{"compound": "FeGa", "space_group": "R-3m, #166", "system": "Si replacing Ga (site 1 of 3), 1 in 13", "method": "N12", "remark": "doubtful: it includes the strain energy of another functional's geometry", "ΔE_sub [eV]": -1.13}
{"compound": "BaTiO3", "space_group": "C2221, #20", "system": "Sr replacing Ba (site 1 of 2), 1 in 6", "method": "HSE06", "remark": "doubtful: it includes the strain energy of another functional's geometry", "ΔE_sub [eV]": 0.09}
{"compound": "LaAg4Zn", "space_group": "F-43m, #216", "system": "Li replacing Ag, 1 in 16", "method": "r2SCAN", "ΔE_sub [eV]": -0.34}
{"compound": "In5Al3PSb7", "space_group": "Pm, #6", "system": "Bi replacing Sb (site 4 of 7), 1 in 14", "method": "PBEsol", "ΔE_sub [eV]": 0.41}
{"compound": "RuPtNi2Al4", "space_group": "P4/mmm, #123", "system": "Ag replacing Pt, 1 in 4", "method": "r2SCAN", "ΔE_sub [eV]": 2.56}
{"compound": "CaIn5O8", "space_group": "F-43m", "system": "Zn substituting for In (4-fold site), 1 in 20", "method": "HSE06", "remark": "doubtful", "ΔE_sub [eV]": -1.05}
{"compound": "IrSn2", "space_group": "Fm-3m, #225", "system": "Bi replacing Sn, 1 in 16", "method": "HSE06", "ΔE_sub [eV]": 0.64}
{"compound": "Pd3Cu7", "space_group": "P-1, #2", "system": "Ag replacing Pd (next to 12 Cu), 1 in 9", "method": "HSE06", "remark": "doubtful: it includes the strain energy of another functional's geometry", "ΔE_sub [eV]": 0.79}
{"compound": "B7P2As3Sb2", "space_group": "R3m, #160", "system": "C replacing B (next to 1 As and 3 P), 1 in 28", "method": "LDA", "remark": "doubtful: it includes the strain energy of another functional's geometry", "ΔE_sub [eV]": 3.02}
{"compound": "SnSSe", "space_group": "P63mc", "system": "Sb substituting for S, 1 in 8", "method": "HSE06+D3(BJ)", "ΔE_sub [eV]": 2.33}
{"compound": "TiHf5NbC7", "space_group": "Cm, #8", "system": "N replacing C (site 2 of 7), 1 in 21", "method": "OFR2", "remark": "doubtful: it includes the strain energy of another functional's geometry", "ΔE_sub [eV]": -2.07}
{"compound": "W2MoReS8", "space_group": "Imm2, #44", "system": "Ta replacing W, 1 in 4", "method": "SG4", "remark": "doubtful: it includes the strain energy of another functional's geometry", "ΔE_sub [eV]": -0.92}
{"compound": "AuIn2", "space_group": "P31m, #157", "system": "Pd replacing Au (site 1 of 2), 1 in 9", "method": "PBEsol", "ΔE_sub [eV]": -0.61}
{"compound": "LaRu2Sb2", "space_group": "Cmme, #67", "system": "Mn replacing Ru (5-fold site), 1 in 12", "method": "SevenNet-l3i5 (machine-learned potential)", "ΔE_sub [eV]": 0.49}
{"compound": "Ag2ZnSnS4", "space_group": "I-42m", "system": "Cu substituting for Ag, 1 in 8", "method": "rMS-RPBEl", "remark": "doubtful: it includes the strain energy of another functional's geometry", "ΔE_sub [eV]": -0.13}
{"compound": "SrGaSi", "space_group": "I41md, #109", "system": "Ba replacing Sr, 1 in 10", "method": "r²SCAN+SOC", "remark": "doubtful: it includes the strain energy of another functional's geometry", "ΔE_sub [eV]": 0.26}
{"compound": "Ca3Mg2Ag", "space_group": "P4/mmm, #123", "system": "Zn replacing Mg, 1 in 8", "method": "PET-OMat-S (machine-learned potential)", "ΔE_sub [eV]": -0.22}
{"compound": "SrCa6Mg2", "space_group": "P4/mmm, #123", "system": "Cd replacing Ca (site 2 of 3), 1 in 24", "method": "MACE-MPA-0 (machine-learned potential)", "ΔE_sub [eV]": -0.36}
{"compound": "Hf3AlN", "space_group": "Cmcm, #63", "system": "Ag replacing Hf (14-fold site), 1 in 18", "method": "r2SCAN", "ΔE_sub [eV]": 2.86}
{"compound": "Ti3WAl2", "space_group": "P4/mmm, #123", "system": "Re replacing W, 1 in 4", "method": "r2SCAN", "ΔE_sub [eV]": -0.89}
{"compound": "Cu2B2S3Se", "space_group": "C2", "system": "As substituting for S (site 2 of 2), 1 in 12", "method": "MACE-MPA-0 (machine-learned potential)", "ΔE_sub [eV]": 1.22}
{"compound": "SrSn2", "space_group": "P-3m1, #164", "system": "Ga replacing Sn, 1 in 18", "method": "vdW-DF3-opt1", "remark": "doubtful: it includes the strain energy of another functional's geometry", "ΔE_sub [eV]": -0.06}
{"compound": "Cs2Na3LiAs2", "space_group": "Pm, #6", "system": "Pb replacing Na (next to 3 As, 1 Li and 2 Na), 1 in 12", "method": "PBEsol", "ΔE_sub [eV]": 0.66}
{"compound": "Au2AgSn", "space_group": "P4/mmm", "system": "Cd substituting for Ag, 1 in 8", "method": "HSE06", "ΔE_sub [eV]": -0.19}